Cu₅Zn₄Ga (space group P4/mmm, tetragonal); r2SCAN meta-GGA; ω_p: 8.54 eV; rms electron group velocity at E_F: 12.6 ×10⁵ m/s; resistivity–mean free path product (ρλ): 8.70 ×10⁻¹⁶ Ω m²; smallest principal plasma frequency: 8.00 eV; plasma frequency along the direction where it is highest: 8.80 eV; resistivity × MFP along the best axis: 8.13 ×10⁻¹⁶ Ω m²